Calculated properties

Formula & Symmetry & Method & net spin moment [μ_B/atom] \\
\hline
KCuAu$_{4}$S$_{3}$ & Ibam & r2SCAN+rVV10 & 0.00 \\
Ta3ReS6 & P63/mcm & DFT-r2SCAN & 0.00 \\